Computed values

compound & space group & case & theory & remark & result \\
\hline
Pb₂ZrTiO₆ & R3m, no. 160 & gold interstitial (Auᵢ) & r2SCAN with HSE06 band edges & a lower state may be missing; spin-orbit coupling matters here, and is left out; less sure for a partly filled d or f shell; an unsure finite-size correction; the host's gap is unsure & (5+/3+) CTL above the VBM 0.63 eV; (5+/3+) CTL below the CBM 3.25 eV \\
non-crystalline In–Ga–Zn oxide with [In]:[Ga]:[Zn] = 2:1:3 & - & In atom (bonded to 5 O; to 6 O without the defect; 2.48 Å from the defect) at an O vacancy holding two H (charge 0; as two H on metals; the missing O was bonded to 3 In and 1 Zn; nearest metals In at 2.0 Å, Zn at 2.3 Å, In at 2.5 Å, In at 2.5 Å and Zn at 2.6 Å) & r²SCAN & such values missed their lab check, which had only other elements; a learned potential made the glass & ¹¹⁵In NQCC (C_Q) 210 MHz; electric field gradient asymmetry parameter 0.46 \\
amorphous oxide of In and Zn in the atomic ratio 1:3 & - & Zn atom (neighbours O at 1.90, 1.98 and 1.98 Å; H at 1.67 Å; nearest metal Zn at 2.82 Å; 1.67 Å from the defect) at an O vacancy holding one H (charge +1; as H on metal; the missing O was bonded to 1 In and 3 Zn; nearest metals Zn at 1.8 Å, In at 2.1 Å, Zn at 2.5 Å, Zn at 2.6 Å and Zn at 2.9 Å) & HSE06 on r2SCAN geometries & such values missed their lab check; a learned potential made the glass & QCC C_Q for Zn-67 -14.5 MHz; electric field gradient asymmetry parameter 0.83 \\
ferroelectric orthorhombic HfO₂ & - & strontium substituting for hafnium (Sr_Hf), charge -1, spin 1/2, about C1 symmetry & DD-PBE0 on HSE06 geometries & this charge is never the stable one; the electron may be partly the host's own & spin population summed over all Hf atoms -0.02 electrons; spin population summed over all O atoms 1.00 electrons; spin population summed over all Sr atoms 0.02 electrons \\
AlN & - & vacant aluminum site adjacent to zirconium substituting for aluminum (Va_Al–Zr_Al), charge 0, spin 1, about Cs symmetry, nucleus: Zr with 5 N at 1.95 to 2.57 Å, part of the defect, 4.27 Å from the atom with the most spin & HSE & the isotropic part lacks core polarization & axial hyperfine parameter b of ⁹¹Zr (defined by A∥ = a + 2b) -0.24 MHz \\
GaAs & - & nitrogen interstitial (Nᵢ), net spin 1 μB at charge 0 and 0 μB at charge -1 & DD-r2SCAN & such barriers missed their lab check, and real ones can be far lower & electron capture barrier E_b (classical, CCD, initial charge state q = 0) 0.00 eV; ΔE_b for e⁻ capture (Marcus), initial charge state 0 0.00 eV; Marcus barrier for hole capture in charge state -1 0.17 eV \\
gas-phase formation of MoO₂(CH₃CH₂O)Br and HBr from MoO₂Br₂ and CH₃CH₂OH by protonolysis & - & - & ωB97M-V//ωB97X-D3(BJ) & this method missed its lab check on transition metals' reaction enthalpies & 298 K reaction enthalpy 1.7 kJ/mol; Gibbs free energy of the products relative to the reactants at 100 °C and 1 bar 8.0 kJ/mol; Gibbs free energy of the products relative to the reactants at 200 °C and 1 bar 10.2 kJ/mol; Gibbs free energy of the products relative to the reactants at 300 °C and 1 bar 12.3 kJ/mol; Gibbs free energy of the products relative to the reactants at 400 °C and 1 bar 14.5 kJ/mol \\
CaF₂ & Fm3̄m, no. 225 & hydrogen interstitial (Hᵢ), net spin 0 μB at charge +1 and 1 μB at charge 0 & HSE & one charge is never the lowest (negative U); one vibration describes it poorly; from an extrapolated curve; such barriers missed their lab check, and real ones can be far lower & electron capture barrier E_b (classical, CCD, initial charge state q = +1) 0.60 eV; ΔE_b for e⁻ capture (Marcus), initial charge state +1 0.40 eV; Marcus barrier for hole capture in charge state 0 0.00 eV \\
atomic H adsorbed on Rh(100) & - & - & r2SCAN+rVV10//rev-vdW-DF2 & the same calculation in rev-vdW-DF2 missed its lab check & formation energy referenced to gas-phase H₂ -0.64 eV \\
InGaZnO₄ (amorphous, low density, 4.75 g/cm³) & - & O atom (neighbours Ga at 1.85 Å (which has 4 O), Zn at 1.91 Å (3 O), Ga at 1.92 Å (3 O); 3.11 Å from the defect) at an O vacancy with two H 3.0 Å away (charge +1; as H2; the missing O was bonded to 1 Ga and 2 Zn; the metals nearest to the vacant site are Ga at 1.8 Å, Zn at 2.6 Å, Zn at 2.8 Å, In at 3.1 Å and Ga at 3.7 Å) & HSE06 on r2SCAN geometries & a learned potential made the glass; the structure isn't a minimum in HSE06; this form is never the stable one in HSE06 & local s spin magnetization inside the PAW sphere 0.011 electrons; p-electron spin moment of the atom within its PAW sphere 0.063 electrons \\
α-cristobalite SiO2(101) with 4.9 single silanols per nm² & - & band of the umbrella of CH3 bonded to Ga (2 modes per cell) at the reacting site after the step O-SiMe3* + GaMe3 → O-GaMe2* + SiMe4 (earlier: SiMe3(NMe2) binds at O-H and loses NMe2 as HNMe2), 1.6 nm² cell & GGA-PBEsol & not checked against measurements; the product may have lower forms & out-of-plane IR intensity per cell 4.9 km/mol \\
Mo substituting for Al at the Σ3 (111)[1-10] symmetric tilt grain boundary in CsCl-type RuAl & - & 3.24 solute atoms per nm² & r²SCAN & the solute's site lies off the boundary plane & nearest-neighbor Mo-Ru distance (shortest) 2.55 Å; nearest-neighbor Mo-Al distance (shortest) 3.02 Å; Bader charge of the Mo solute 0.84 e; normal expansion relative to the clean grain boundary 0.09 Å \\
gaseous S(NEtMe)2 & - & name: bis(ethylmethylamido)sulfur & G0W0@ωB97X-D3(BJ)//ωB97X-D3(BJ) & not checked against measurements & E_B of occupied level 19 (numbered from the HOMO, degenerate levels grouped) 21.2 eV; E_B of occupied level 20 (numbered from the HOMO, degenerate levels grouped) 21.8 eV; E_B of occupied level 21 (numbered from the HOMO, degenerate levels grouped) 22.9 eV; E_B of occupied level 22 (numbered from the HOMO, degenerate levels grouped) 24.1 eV; E_B of occupied level 23 (numbered from the HOMO, degenerate levels grouped) 27.8 eV; E_B of occupied level 24 (numbered from the HOMO, degenerate levels grouped) 28.8 eV \\
MgZnO2 (Pmc21) with Mo on 12.5% of the Mg sites (2.6×10²¹ cm⁻³) & - & ordered alloy, periodic array of neutral dopants, at the undoped r2SCAN lattice, site symmetry 1, no spin-orbit coupling & r²SCAN & not checked against measurements; the host is distorted throughout the cell; another form is close in energy, and other methods may prefer it & calculated second-lowest majority-spin impurity band in the forbidden gap, mean energy relative to the valence band edge 2.33 eV; calculated bottom of the second-lowest in-gap impurity band in the majority-spin channel, referenced to the valence band maximum 2.22 eV; calculated top edge of the second-lowest spin-majority impurity band in the band gap relative to the valence band maximum 2.40 eV; filling of the second-lowest spin-majority impurity band within the gap 100 %; fraction on the molybdenum atom of the second-lowest majority-spin impurity band in the gap 60 %; contribution from atoms neighbouring the Mo impurity to the second-lowest-lying majority-spin defect band in the gap 18 % \\
reaction Al(dmap)(CH3)2* → Al(CH3)2* + dmap* on Ni(111) & - & dmap: 1-dimethylamino-2-propoxide & optB88-vdW//rev-vdW-DF2 & this method puts whole depositions too far uphill; a pose with a barely broken bond is lower & ΔE_rxn (species adsorbed separately) 0.05 eV \\
α-AlF3(01-12) at its fivefold site & - & ligand transfer F* + BBr3 → Br* + BFBr2, which hands Br to a top Al atom (originally bonded to 5 F), 1.92 nm² cell & ωB97M-V//r2SCAN+rVV10 & not checked against measurements & energy of the most stable bound configuration located relative to reactants at infinite separation -1.61 eV \\
elementary step SiH₄* → SiH₃* + H* on the Si termination of tetragonal WSi₂(112) at 14.5 nm⁻² O precoverage & - & 1.24 nm² cell & harmonic transition-state theory on optB88-vdW//rev-vdW-DF2 & the same calculation in rev-vdW-DF2 missed its lab check on clean surfaces' barriers; the surface itself rearranges; the layer rearranges into a lower form than its reference; the layer has a lower arrangement that the search missed; the barrier may be too high, as the path starts above the reactants' lowest state; the layer rearranges into a higher form than its reference, and a lower one may exist; may include a further rebuilding of the surface & log₁₀(k_−1/s⁻¹), reverse step, per site with θ = 1 for each reacting adsorbate, T = 300 °C -7.0 \\
fluorinated β-phase Ga₂O₃(010) with 11.6 F per square nanometre & - & ligand transfer F* + SiF3Cl → Cl* + SiF4, which hands Cl to a top Ga atom (originally bonded to 3 F and 2 O), 1.37 nm² cell & rev-vdW-DF2//r2SCAN+rVV10 & r2SCAN+rVV10 missed its lab check on barriers; a more strongly bound state lies off this path; includes a rearrangement after desorption; the barrier may be largely the molecule's release from another site; the surface is metastable, as it has a lower form & highest overall barrier between any state and a later state, with the desorption step counted 0.45 eV \\
Ru(0001) surface with a (2×2) overlayer of O in hcp hollows at 0.25 ML coverage & - & band of the Ru-O stretch of O bonded to Hf and three Ru (3 modes per cell) at the reacting site after the step Hf(NMe2)4 → Hf(NMe2)3* + NMe2*, 1.0 nm² cell & rev-vdW-DF2 & not checked against measurements; the product may have lower forms & out-of-plane IR intensity per cell 8.7 km/mol \\
NbSi₂ & P6₂22, no. 180 & lanthanum substituting for niobium (La_Nb), rich limits set by the pure elements or spontaneous vacancies, ignoring other compounds & r²SCAN & not checked against measurements & dissolution energy of La from bulk La (Nb-rich) 4.53 eV; dissolution energy of La from bulk La (Si-rich) 2.92 eV \\
cubic Y2O3 & Ia-3 & Hf on Y's site next to Zr on Y's site, charge +1, spin 1/2, on the Y site with 6 O at a mean 2.28 Å and the Y site with 6 O at a mean 2.28 Å, about C1 symmetry, nucleus: Hf with 6 O at 2.09 to 2.13 Å, part of the defect, 4.04 Å from the atom with the most spin & HSE & hardly checked against measurements for such a metal; the isotropic part lacks core polarization & isotropic hyperfine coupling constant of ¹⁷⁷Hf 17.1 MHz; dipolar ¹⁷⁷Hf hyperfine coupling constant T (A∥ = a_iso + 2T) 0.28 MHz \\
tetragonal SrTiO3 & I4/mcm & Cr on Ti's site, net spin 1 μB at charge +1 and 2 μB at charge 0 & HISS + one-dimensional multiphonon theory with HSE06 coupling & the carrier changes its orbital on the way; depends on the cell's size; may include a distortion of the host itself; other routes probably dominate; such values missed their lab check badly, and real capture can be far faster & direct multiphonon-emission cross section for conduction-band electron capture at 300 K, q = +1 3e-22 cm² \\
a 2-atom W cluster on Si(100)-(2×1), with one OH and one H on each dimer, and every OH on the same side of the row & - & lowest form found, including any reaction with the surface & GGA-PBEsol & the same calculation in r2SCAN+rVV10 missed its lab check; may include a change of the surface itself; an atom lies within the surface; the lowest form lies wholly beneath the top layer; it reacts with the surface, and a lower structure may well be missing & energy released per atom when isolated adatoms aggregate into the cluster (positive if exothermic) 0.33 eV \\
splitting of chemisorbed Co(PF₃) into a cobalt adatom and adsorbed PF₃ on CoSi₂(110) with a mixed cobalt/silicon termination & - & - & RPBE//rev-vdW-DF2 & - & E_a from the adsorbed reactant 0.84 eV \\
InN (space group P63mc) with 1.39% Si occupancy of the In sites (4.5×10²⁰ Si atoms per cm³) & - & periodic array of neutral dopants, at the undoped r2SCAN lattice, no spin-orbit coupling & LAK on r2SCAN geometries & not checked against measurements & energy shift of the top of the valence band on doping, with the cores of the host atoms lined up -0.022 eV; retained spectral weight at the valence band maximum (VBM) 96 %; Si share of the VB edge 0.1 %; change in CBM energy due to doping, with the host atom cores as reference -0.027 eV; remaining spectral weight at the bottom of the conduction band 99 %; Si contribution to the conduction band minimum 0.4 % \\
layered hexagonal AlN alloyed with In and Gd (8.33% and 8.33% of the cation sublattice, respectively), flat layers imposed & - & stress-free, one quasi-random Al40In4Gd4N48 cell & GGA-PBEsol & not checked against measurements & energy relative to the wurtzite-type (B4) structure 238.4 meV per formula unit \\
Ni2Al3 & P-3m1 & Ge migration by the vacancy mechanism, on Al's site, paired with a vacancy of Al & RPBE on r2SCAN geometries & not checked against measurements & E_b(solute–vacancy), with E_b > 0 for attraction 0.20 eV \\
a Ga dangling bond (backed by three N) near the interface of SiO2 on the polar faces of Al0.25Ga0.75N & - & 0.6 Å into the Al0.25Ga0.75N from interface 1, the metal face, (0001), of Al0.25Ga0.75N against SiO2, total charge 0, reaction: among the atoms of Ga-Cl + H2O, a step that breaks Al-Cl and forms Al-O & r2SCAN+rVV10 & one path at one site in one model; a more direct path may be much lower; may include a change elsewhere in the stack; not checked against measurements & reverse energy barrier 1.87 eV \\
reaction Mo(CH2CHCH2)Cp(CO)2* + O* → MoCp(CO)2* + CH2CH(CH2)O* on Mo(110) precovered with 4.6 O per nm² & - & 1.75 nm² cell & r2SCAN+rVV10//rev-vdW-DF2 & the same calculation in rev-vdW-DF2 missed its lab check on clean surfaces' barriers; only an estimate, as no saddle converged; the clean surface's cell may differ in width; the clean surface's value is doubtful & change in apparent activation energy relative to the clean surface, both measured from the gas phase 1.08 eV \\
non-crystalline In–Ga–Zn oxide with [In]:[Ga]:[Zn] = 3:1:1 & - & O atom (bonded to 4 In; 3.55 Å from the defect) at interstitial H (charge +1; as a hydroxyl; nearest metals Zn at 2.4 Å, In at 2.6 Å, In at 2.7 Å, In at 2.8 Å and In at 3.4 Å) & HSE06 on r2SCAN geometries & such values missed their lab check; a learned potential made the glass & ¹⁷O quadrupole coupling C_Q (eQV_zz/h) -1.82 MHz \\
cubic diamond (C) & - & carbon vacancy adjacent to substitutional tin (Va_C–Sn_C), in its lowest form at each charge & r²SCAN & - & lowest principal value of the defect elastic dipole, q = -1, Fermi energy at the valence-band maximum (expansion positive) 1.7 eV; P_2 (principal elastic dipole components ordered P_1 ≤ P_2 ≤ P_3, positive = expansive), q = -1, E_F = E_VBM 42.1 eV; largest principal value of the elastic dipole tensor in charge state -1 with the Fermi level at the VBM (positive for lattice expansion) 48.8 eV \\
the aqueous conversion of [Ba(C6H5O7)(H2O)5]⁻ (square antiprismatic, singlet, ligand bound by 1 alcohol OH and 2 carboxyl O, protonated at coordinated alcohol O) to [Ba(C6H5O7)(H2O)5]⁻ (dodecahedral, singlet, ligand bound by 1 alcohol OH and 2 carboxyl O, protonated at coordinated alcohol O) & - & ligand, in any protonation state: citrate & ωB97M-V/SMD//B3LYP-D4 with 12 explicit outer waters and a learned potential's vibrations & not checked against measurements; unsure by about 10 kJ/mol & ΔG° at 25 °C 32.0 kJ/mol \\